F-substituted GaN(0001) (2.9 N per nm² → 3 F each, F/Ga_top = 3/4) (1.05 nm² cell) was studied in r2SCAN+rVV10 (remark: a rebuilt layer, which a real surface needn't reach; from a provisional projection; the polar slab has an unscreened field), where its mean ICOHP of the intact back bonds to F before the modification (lifted surface Ga bonded to 3 F of the added atoms) equals -4.22 eV and its mean ICOHP of the intact back bonds to F after the modification (lifted surface Ga bonded to 3 F of the added atoms) equals -4.41 eV.
Within r2SCAN on HSE06 geometries, the Si_Al-Si_Al associate in theta-aluminum oxide (charge +1, spin 1/2, on the Al site with 4 O at a mean 1.77 Å and the Al site with 4 O at a mean 1.77 Å, about Cs symmetry, nucleus: Al with 6 O at 1.85 to 1.99 Å, 3.28 Å from the atom with the most spin, mean of 2 alike) (remark: this charge is never the stable one) is found to have a quadrupole coupling eQVzz/h of ²⁷Al of 4.03 MHz and a net spin on the atom (in its Voronoi cell) of 0.008 electrons.
the reaction Ir(cod)(Cp)* → Ir(Cp)* + cod* on Ir(111) precovered with 5.6 CO per nm² (1.61 nm² cell, cod: 1,5-cyclooctadiene) was studied in r2SCAN+rVV10//rev-vdW-DF2 (remark: the same calculation in rev-vdW-DF2 missed its lab check on clean surfaces' barriers; the barrier may be too high, as the path starts above the reactants' lowest state; DFT didn't follow the whole path; the clean surface's value is doubtful), where its energy of the transition state less that on the clean surface, both relative to the gas equals 0.27 eV.
the reaction of the HF2⁻ anion with Si(OH)2F–OSiH3 (model compound for SiO2) that cleaves the Si–O linkage in water (2 further explicit waters, etchant at 1 mol/L, associative path) was studied in DLPNO-CCSD(T)/CBS//B3LYP-D4 plus ωB97M-V/SMD solvation (remark: this method missed its lab check; in ωB97M-V/SMD it lies below a neighboring minimum, so is no barrier from that side; the vibrations don't confirm a saddle), where its Gibbs energy of the second transition state relative to the separated reactants (H transfer, 25 °C) equals 22.4 kJ/mol.
The Sr_Hf-V_O associate in m-hafnia (in its lowest form at each charge) was studied in DFT-HSE06 (remark: the supercell may bias an open shell's anisotropy; not checked against measurements), where its lowest principal value of the elastic dipole (positive if it expands the crystal) (charge -1, Fermi level at the valence band top) equals 6.0 eV, its middle principal value of the elastic dipole (positive if it expands the crystal) (charge -1, Fermi level at the valence band top) equals 10.8 eV and its highest principal value of the elastic dipole (positive if it expands the crystal) (charge -1, Fermi level at the valence band top) equals 18.4 eV.
A Si atom (in H2ISi; bonded to 2 H and I, and to F of the surface) of reacted SiH2I2 (split into FH2ISi (with F from the slab, with no bond to the surface) and I (on Zn)) on fluorinated ZnO(10-10) (wurtzite) with F at 11.9 per nm² (coverage 0.75 per nm²) was studied in r2SCAN+rVV10 (remark: the surface is metastable, as it has a lower form; other products may be lower), where its bond length Si-H equals 1.47 Å, its bond length Si-I equals 2.43 Å, its bond length Si-F (to the surface) equals 1.63 Å and its height above the adsorbate-free surface's top heavy atom equals 1.6 Å.
Within PBEsol on HSE06 geometries, the B_Si-Te_Si associate in diamond cubic silicon (Fd-3m, #227) (charge 0, spin 1/2, about Cs symmetry, nucleus: Si with 4 Si at 2.36 Å, 5.8 Å from the atom with the most spin, mean of 2 alike) (remark: the cell is far too small for this state; sensitive to the k-mesh; the isotropic part lacks core polarization) is found to have an isotropic ²⁹Si hyperfine coupling a of -20.8 MHz and an axial ²⁹Si hyperfine coupling b (A∥ = a + 2b) of -0.24 MHz.
solid Al2(hmds)2(Me)2(NH2)2 (molecular crystal, space group P21/c, 2 formula units per primitive cell, hypothetical packing copied from the Ga analogue) was studied in rev-vdW-DF2, where its mean Al-N bond length equals 1.924 Å, its mean Al-C bond length equals 1.978 Å, its shortest intermolecular H-H contact equals 2.13 Å, its shortest intermolecular C-H contact equals 2.79 Å and its shortest intermolecular C-C contact equals 3.79 Å.
Within HISS, an H interstitial near the interface of pseudomorphic Al0.25Ga0.75As with GaAs(001) (7.0 Å into the GaAs from interface 2, bonded to 1 As + 1 Ga at charge +1, bonded to 1 Ga at charge -1) (remark: one site in one model; shallow levels aren't counted; its depth differs with its charge) is found to have a stable charge with the Fermi level at the VBM of GaAs of 1 e and a stable charge with the Fermi level at the CBM of GaAs of -1 e.
A Hf atom (bonded to 5 O at 1.93 to 2.17 Å; 2.2 Å from the defect's centre; 0.8 Å into the amorphous SiO2 from the SiO2/Hf0.5Zr0.5O2 interface nearest the channel's lower face) at an O vacancy (charge 0; 0.8 Å into the amorphous SiO2 from the SiO2/Hf0.5Zr0.5O2 interface nearest the channel's lower face) in a stack of Hf0.5Zr0.5O2/SiO2 gate stack on Si(001) was studied in PBEsol ΔSCF on HSE06 geometries (remark: atoms' shifts narrowly missed their lab check; one small model of the interface; atoms move off their sites; without the defect, a final state kept from drawing electrons into an empty level; a final state kept from drawing electrons into an empty level; the frozen core made Hf's shifts 21% too large in test molecules), where its core-level Hf 4f binding-energy shift (relative to the same atom without the defect) equals -0.34 eV, its initial-state part of the Hf 4f shift (relative to the same atom without the defect) equals -0.37 eV and its final-state (screening) part of the Hf 4f shift (relative to the same atom without the defect) equals 0.03 eV.
Ca single atom + V_Se(top) + V_Se(bottom), nearest pair, in free-standing 1T-HfSe2 monolayer was studied in HSE06+rVV10 on r2SCAN+rVV10 geometries (remark: the same calculation in r2SCAN+rVV10 missed its lab check; may not be converged; the empty opening is metastable), where its energy relative to the free atom (at the transition state for passing through) equals -1.32 eV and its energy relative to an adatom on the pristine sheet (at the transition state for passing through) equals 1.77 eV.
Within ωB97M-V/SMD//B3LYP-D4, the aqueous oxidation of the Ge-Si bond of Ge(SiH3)2(OH)-SiH3 (a cluster model of SiGe) by H2O2 with F⁻ (3 further explicit waters, etchant at 1 mol/L, its parts already together, multistep oxidation) (remark: this method missed its lab check) is found to have a Gibbs energy of the fourth intermediate relative to the separated reactants (with the bond broken and nothing in its place, 25 °C) of 31.2 kJ/mol, a Gibbs energy of the fifth transition state relative to the separated reactants (Ge-O forms, O-O breaks and 3 H transfers, 25 °C) of 69.5 kJ/mol and a Gibbs energy of the product complex relative to the separated reactants (25 °C) of -424.2 kJ/mol.
Within HISS, the Ge_C-H_i associate in diamond (carbon) (net spin 0 μB at charge +1 and 1 μB at charge 0) (remark: it has rearranged away from the named sites; the pair isn't bound at some charges; from an extrapolated curve; such barriers missed their lab check, and real ones can be far lower) is found to have a classical capture barrier from the configuration-coordinate curves (electron capture at charge +1) of 1.71 eV.
Interstitial W in HfZrO4 (P-1) (an ordered alloy) was studied in r2SCAN with HSE06 band edges (remark: a lower state may be missing; spin-orbit coupling matters here, and is left out; less sure for a partly filled d or f shell; the host's gap may be too narrow), where its transition level above valence band (0/-2) equals 4.80 eV and its transition level below conduction band (0/-2) equals 0.58 eV.
The Li_Be-V_O associate in wurtzite beryllium oxide (P63mc, #186) (charge +1, atom: Be with 3 O at 1.54 to 1.55 Å, 2.1 Å from the defect) was studied in HSE06 ΔSCF on r2SCAN geometries (remark: such values missed their lab check, which had only other elements), where its core-level Be 1s binding-energy shift (relative to the perfect crystal) equals 1.39 eV.
Within r2SCAN+rVV10, the reaction O-Al(iBu)2* → O-AlH(iBu)* + Me2C=CH2 (β-hydride elimination; following O-H* + Al(iBu)3 → O-Al(iBu)2* + isobutane; the grafted Al is bonded to one O and one OH of the surface) on α-cristobalite SiO2(101) with 4.9 single silanols per nm² (1.63 nm² cell) is found to have a Al-H distance at the transition state (a bond that the reaction forms) of 1.69 Å, a C-H distance at the transition state (a bond that the reaction breaks) of 1.71 Å, a Al-C distance at the transition state (a bond that the reaction breaks) of 2.05 Å and a lower bound on the transition state's imaginary frequency of 606 cm-1.
Within r2SCAN+rVV10, a free-standing (001) nanosheet of β-Ga2O3 (C2/m) containing 6 layers of cations (indexed on a 12.2 × 3.0 × 5.8 Å cell, at -2% biaxial strain, bare) (remark: this method missed its lab check) is found to have a change from the bulk in the spacing between cation layers 1 and 2 (counted from the surface, mean of both faces) of 2.6 %, a change from the bulk in the spacing between cation layers 2 and 3 (counted from the surface, mean of both faces) of 1.5 % and a change from the bulk in the spacing between cation layers 3 and 4 (counted from the surface, mean of both faces) of -0.1 %.
the reaction Si(CH3)2(CHCH2)* → Si(CH3)2* + CH2CH* on Al/Cu-terminated η2-CuAl(001) (axes b < c < a) was studied in RPBE//rev-vdW-DF2, where its activation barrier from the adsorbed reactant equals 1.49 eV.
Within r2SCAN with a full core hole, the O atom (of those within 4 Å) whose 1s level changes most at an O vacancy (charge 0) in amorphous In-Ga-Zn-O (In:Ga:Zn = 1:1:4) (remark: such values missed their lab check; a learned potential made the glass; some sites may ionize in a larger cell; some sites include a lasting rearrangement of the glass) is found to have an onset of the O K-edge absorption (where the cross-section reaches 0.25 Mb, with 1 eV broadening, calibrated to ZnO's measured peak, mean over the 3 sites where it's bonded to 1 In, 1 Ga and 2 Zn) of 531.78 eV, an onset of the O K-edge absorption (where the cross-section reaches 0.25 Mb, with 1 eV broadening, calibrated to ZnO's measured peak, mean over the 5 sites where it's bonded to 4 Zn) of 531.88 eV, a centroid of the O K-edge absorption (over 528 to 548 eV, with 1 eV broadening, calibrated to ZnO's measured peak, mean over 25 sites) of 538.54 eV, a centroid of the O K-edge absorption (over 528 to 548 eV, with 1 eV broadening, calibrated to ZnO's measured peak, lowest of 25 sites) of 537.85 eV, a centroid of the O K-edge absorption (over 528 to 548 eV, with 1 eV broadening, calibrated to ZnO's measured peak, highest of 25 sites) of 538.83 eV and a scatter (1σ) of the centroid of the O K-edge absorption (over 25 sites) of 0.23 eV.
the reaction HCl* → Cl* + H* on Si-terminated MnP-type RhSi(011) (axes b < a < c) precovered with 15.2 F per nm² (1.58 nm² cell) was studied in harmonic transition-state theory on optB88-vdW//rev-vdW-DF2 (remark: the same calculation in rev-vdW-DF2 missed its lab check on clean surfaces' barriers; the surface itself rearranges; the layer rearranges into a lower form than its reference; an adsorbed state may be short-lived; the layer has a lower arrangement that the search missed; may include a further rebuilding of the surface; the layer is metastable; only an estimate, as no saddle converged; may be too fast, as any rise to the separated fragments isn't counted; a reactant or product has no intact minimum), where its log10 of the backward rate constant in s⁻¹ (300 °C, per site at unit coverages) equals 6.6.
An O atom (bonded to 3 In and 1 Zn; to 2 In and 1 Zn without the defect; 3.60 Å from the defect) at an O vacancy with one H 2.3 Å away (charge -1; as H on metal; the missing O was bonded to 1 In and 3 Zn; the metals nearest to the vacant site are In at 1.9 Å, Zn at 2.0 Å, Zn at 2.2 Å, Zn at 2.2 Å and In at 3.0 Å) in amorphous InZnO_x (In/Zn = 1/1) was studied in HSE06 on r2SCAN geometries (remark: such values missed their lab check; a learned potential made the glass; it may ionize in a larger cell; metals trap two of the electrons, and in HSE06 such forms are almost never as stable as charge +1), where its quadrupole coupling C_Q of ¹⁷O equals 2.74 MHz.
Within r2SCAN + T-matrix and Boltzmann transport, Au_i in 4H-silicon carbide (4H polytype, charge +1, no free-carrier scattering, 1e20 defects/cm³, averaged over directions) (remark: this method missed its lab check on dopants that give free carriers; the defect's scattering is probably a little low; rough, as a distortion around the defect is nearly unstable; its structure depends on the supercell's size) is found to have a lattice thermal conductivity at 300 K (free paths limited by boundaries to 20 nm) of 23.2 W/(m K), a lattice thermal conductivity at 300 K (free paths limited by boundaries to 100 nm) of 46.3 W/(m K) and a lattice thermal conductivity at 300 K (free paths limited by boundaries to 1000 nm) of 69.6 W/(m K).
Pca2₁ HfO2 with Ca on 3.12% and Ta on 6.25% of the cation sites (stress-free, one quasi-random Hf29Ta2CaO64 cell, uniform polarization reversal with oxygen crossing the cation planes, through Pbcm) was studied in r2SCAN+rVV10 (remark: this method missed its lab check; real films switch at far lower fields), where its intrinsic coercive field from the path's steepest slope (forward) equals 18.0 MV/cm and its intrinsic coercive field from the path's steepest slope (backward) equals 18.3 MV/cm.
Within TASK on r2SCAN+rVV10 geometries, Br-substituted 2H-MoTe2 (P63/mmc, 1% of Te replaced, N_Br = 2.6×10²⁰ cm⁻³) (bulk layered crystal, periodic array of neutral dopants, at the undoped r2SCAN+rVV10 lattice, site symmetry m, no spin-orbit coupling) (remark: not checked against measurements; another form is close in energy, and other methods may prefer it) is found to have a shift on doping of the lowest level into which the conduction band edge splits (majority spin) of -0.017 eV, a spectral weight of the lowest level into which the conduction band edge splits (majority spin) of 80 %, a shift on doping of the second-lowest level into which the conduction band edge splits (majority spin) of 0.055 eV and a spectral weight of the second-lowest level into which the conduction band edge splits (majority spin) of 11 %.
the aqueous conversion of [WO2(C4H4O5)(OH)]⁻ (octahedral, singlet, ligand bound by 1 alcohol O and 2 carboxyl O, protonated at carboxyl O) to [WO(C4H3O5)(OH)2]⁻ (octahedral, singlet, ligand bound by 1 alcohol O and 2 carboxyl O) (balanced by liquid water; ligand, in any protonation state: L-malate) was studied in ωB97M-V/SMD//B3LYP-D4 with 12 explicit outer waters and a learned potential's vibrations (remark: not checked against measurements; unsure by about 10 kJ/mol), where its standard Gibbs energy change at 25 °C equals 29.0 kJ/mol.
the reaction Al(iPr-amd)(CH3)* → Al(CH3)* + iPr-amd* on Al-terminated NiAl(100) (iPr-amd: N,N'-diisopropylacetamidinate) was studied in r2SCAN+rVV10//rev-vdW-DF2 (remark: this method puts whole depositions too far uphill), where its reaction energy (each species adsorbed separately) equals -0.42 eV.
Chlorine hopping between interstitial positions in cubic gold (Fm-3m, #225) was studied in r2SCAN+rVV10 + harmonic transition-state theory on rescaled r2SCAN geometries and vibrations (remark: not checked against measurements; the small cell strains the interstitial, raising its energy; the small cell strains the saddle, raising its energy; the barrier differs much at the rougher settings that chose the path; most of the impurity would be trapped at vacancies, so a measured diffusivity would be lower), where its log10 of the diffusivity in m²/s (100 °C) equals -11.0, its log10 of the diffusivity in m²/s (400 °C) equals -8.8, its log10 of the diffusivity in m²/s (800 °C) equals -7.7, its activation energy of diffusion (Arrhenius slope at 400 °C) equals 0.37 eV and its log10 of the diffusion prefactor D0 in m²/s (400 °C) equals -6.0.
Within harmonic transition-state theory on optB88-vdW//rev-vdW-DF2, the reaction Zr(CH3CH(CH2)CH3)Br3* + H* → ZrBr3* + CH3CH(CH3)CH3* on Al-terminated D023-ZrAl3(110) (remark: the same calculation in rev-vdW-DF2 missed its lab check on barriers) is found to have a log10 of the forward rate constant in s⁻¹ (200 °C, per site at unit coverages) of 5.2, a log10 of the forward rate constant in s⁻¹ (300 °C, per site at unit coverages) of 6.6, a log10 of the forward rate constant in s⁻¹ (400 °C, per site at unit coverages) of 7.6 and a log10 of the backward rate constant in s⁻¹ (300 °C, per site at unit coverages) of 6.6.
N on Si's site near the interface of pseudomorphic Si0.75Ge0.25 on Si(001) (0.3 Å into the Si from interface 1) was studied in DFT-HSE06 (remark: one site in one model; shallow levels aren't counted), where its stable charge with the Fermi level at the VBM of Si0.75Ge0.25 equals 1 e and its stable charge with the Fermi level at the CBM of Si0.75Ge0.25 equals -1 e.
The band of the Si-N stretch of NH2 bonded to Si (mixed with the motion of the slab's own bonds; 4 modes per cell) at the reacting site before the step N-H* + SiMe3(NMe2) → N-SiMe2(NMe2)* + CH4 on β-Si3N4(0001) covered with NH2 (6.0 nm⁻²) and NH (6.0 nm⁻²) (1.5 nm² cell) was studied in DFT-PBEsol, where its mean length of the stretching bonds equals 1.732 Å.
The ligand transfer F* + TiCl4 → Cl* + TiFCl3, which hands Cl to a top Ga atom (originally bonded to 5 F) on amorphous GaF3 (1.39 nm² cell) was studied in rev-vdW-DF2//r2SCAN+rVV10 (remark: not checked against measurements; one site of one small amorphous model), where its energy of the most strongly bound state found (relative to the separated reactants) equals -1.91 eV and its reaction energy (from the most strongly bound state found to the separated products) equals 1.32 eV.
the Cu(001)/P4mm-PbTiO3(001)/Cu(001) junction in short circuit (17 cation planes thick, ending in TiO2, fcc Cu strained to fit the film, abrupt single-domain model) was studied in r2SCAN+rVV10 (remark: the same calculation in HSE06 missed its lab check; the electrode is strained by up to 8.7%; carriers spilled into the film in r2SCAN+rVV10, so barriers and fields reflect a pinned band edge, not the interface), where its electron barrier (interface that the polarization points away from) equals 0.56 eV, its electron barrier (interface that the polarization points toward) equals -0.48 eV, its hole barrier (interface that the polarization points away from) equals 1.40 eV and its hole barrier (interface that the polarization points toward) equals 2.44 eV.